Computed values

[r2SCAN+rVV10] strontium nickelate (Pnma): ρ = 5.45 g/cc, energy relative to competing phases = -79 meV atom⁻¹, atomisation energy per atom = 5.07 eV atom⁻¹
[r2SCAN] BaLuGaTaN3 (Cmcm): ρ = 8.38 g/cc, energy relative to competing phases = 97 meV atom⁻¹, atomisation energy per atom = 5.81 eV atom⁻¹, total density of states (TDOS) at E_F = 0.10 per eV per atom